Calculated properties

| Compound | System | Functional | DOS near EF (about ±0.4 eV) [states/eV per atom] |
|---|---|---|---|
| Ta2PtSe6 | two-dimensional structure | DFT (r2SCAN) | 0.158 |